Calculated properties

With rVV10, we obtain for 3R-molybdenum diselenide (+1.5% strain along the [1-100] axis, no transverse cell relaxation) an E(ε) − E(0) of 2.339 meV atom⁻¹ and a uniaxial stress (tension positive) of 2.308 GPa. Calculations on InGa4PAs4 (R3m) (-0.75% biaxial strain in the (0001) plane) with GFN1-xTB (tight binding) yield an E(ε) − E(0) of 1.020 meV atom⁻¹ and a ⟨σ_∥⟩ (tension positive) of -0.917 GPa. With PET-MAD-S 1.6+D3(BJ) (machine-learned potential), we obtain for Bi2OS2 (P4/nmm) (under biaxial strain of +1% in the (001) plane) an E(ε) − E(0) of 2.395 meV atom⁻¹ and a ⟨σ_∥⟩ (tension positive) of 1.763 GPa. With LDA, we obtain for RbAsS2 (Cc) (-1% biaxial strain in the (010) plane) an E(ε) − E(0) of 0.976 meV atom⁻¹ and a ⟨σ_∥⟩ (tension positive) of -0.558 GPa. With PET-OMat-S (machine-learned potential), we obtain for SrAl2C2 (P-3m1) (under biaxial strain of +1.6% in the (0001) plane) an E(ε) − E(0) of 5.950 meV atom⁻¹ and a ⟨σ_∥⟩ (tension positive) of 3.900 GPa. With r2SCAN, we obtain for θ-Al2O3 (C2/m) (-0.5% uniaxial strain along [010]) an E(ε) − E(0) of 0.275 meV atom⁻¹ and a uniaxial stress (tension positive) of -1.893 GPa. With MACE-MPA-0 (machine-learned potential), we obtain for ordered AgCl0.75Br0.25 (I-42m) (uniaxial strain ε = -1.5% along [001]) an E(ε) − E(0) of 0.060 meV atom⁻¹ and a uniaxial stress (tension positive) of -0.043 GPa. With SevenNet-0 (machine-learned potential), we obtain for ordered CuIn0.5Ga0.5Se2 (I-4) (+2% strain along the [110] axis, no transverse cell relaxation) an E(ε) − E(0) of 2.229 meV atom⁻¹ and a uniaxial stress (tension positive) of 1.472 GPa.